[GGA-PBE] TiWO₅ (space group Pmn2₁), -0.75% (100) biaxial strain: hole eff. mass (directional harmonic avg.) = 2.246 mₑ, E_strained − E_unstrained = 1.326 meV/atom, average in-plane stress (σ_xx + σ_yy)/2 (tensile > 0) = -1.818 GPa
[GGA-PBE] VNbO₅ (space group Pm), (001) biaxial strain, ε_∥ = +1.6%, ε_⊥ = 0: hole eff. mass (directional harmonic avg.) = 2.044 mₑ
[GLLB-SC] Na₃SbS₃ (space group R3c), at p = 4 GPa: hole eff. mass (directional harmonic avg.) = 0.752 mₑ
[GGA-PBE] GaAlO₃ (space group Cm), +2% uniaxial deformation along [010], cell otherwise fixed: hole eff. mass (directional harmonic avg.) = 4.393 mₑ, E_strained − E_unstrained = 3.993 meV/atom, uniaxial stress (+ tensile, − compressive) = 6.515 GPa
[GGA-PBE] ordered Sn₀.₂₅Si₀.₇₅O₂ (space group C2) (remark: doubtful): hole eff. mass (directional harmonic avg.) = 4.106 mₑ
[GGA-PBEsol] YInGa2N4 (space group P2/m) (remark: doubtful: the gap is so narrow that the bands may be inverted): hole eff. mass (directional harmonic avg.) = 0.510 mₑ
[RPBE] Cd₃Mg₃S₅Se (space group Pmm2) (remark: doubtful): hole eff. mass (directional harmonic avg.) = 1.019 mₑ
[RPBE] KYHf₂O₆ (space group Amm2): hole eff. mass (directional harmonic avg.) = 1.701 mₑ
[GGA-PBEsol] HfSi₅C₆ (space group P3m1): hole eff. mass (directional harmonic avg.) = 0.800 mₑ
[rev-vdW-DF2] ScInN2 (space group R-3m): hole eff. mass (directional harmonic avg.) = 0.403 mₑ
[GGA-PBE] AgNbO₂S (space group Ima2): hole eff. mass (directional harmonic avg.) = 1.183 mₑ
[GGA-PBE] Sn3GeO8 (space group Cmmm), -1% uniaxial strain along [001]: hole eff. mass (directional harmonic avg.) = 1.520 mₑ, E_strained − E_unstrained = 1.215 meV/atom, uniaxial stress (+ tensile, − compressive) = -3.284 GPa
[rev-vdW-DF2] Sn₂AsF (space group Pmn2₁), at p = 0.5 GPa (remark: doubtful: the gap is so narrow that the bands may be inverted): hole eff. mass (directional harmonic avg.) = 0.389 mₑ
[GGA-PBE] Hf3ZrO8 (space group P-4m2), +1.6% biaxial strain in the (110) plane, other dimensions held (remark: doubtful): hole eff. mass (directional harmonic avg.) = 1.220 mₑ
[GGA-PBEsol] CdPb₂Te₃ (space group C2): hole eff. mass (directional harmonic avg.) = 0.265 mₑ
[LDA] TiO₂-II, +1% uniaxial deformation along [001], cell otherwise fixed: hole eff. mass (directional harmonic avg.) = 1.373 mₑ, E_strained − E_unstrained = 1.016 meV/atom, uniaxial stress (+ tensile, − compressive) = 3.872 GPa [measured: unstrained TiO2 (anatase, I41/amd): hole mass 0.8 m_e (298 K)]